DFT results

Task: estimate the r²SCAN result for Ga3AlSbPAs2 (space group Pm) (remark: doubtful: it includes the strain energy of another functional's geometry).
Answer: enthalpy of mixing ΔH_mix from the Pm end members Ga3AlP2As2 and Ga3AlSb2As2 12.53 meV/atom

Task: estimate the PET-OMAD-S (machine-learned potential) result for NbTiZrN3 (space group Imm2).
Answer: VRH shear modulus G 133.4 GPa and isotropic Young's modulus in the Voigt–Reuss–Hill (VRH) scheme 342.2 GPa

Task: estimate the PBE result for the neutral Ge_Si defect in HfGeSi4N8 (space group I-4) (28-atom supercell, referenced to the pure elements) (remark: doubtful: it includes the strain energy of another functional's geometry).
Answer: formation energy 2.6 eV

Q: What does PBEsol give for Zn5S2Se2Te (space group Imm2)?
A: The mean atomic volume is 22 Å³/atom.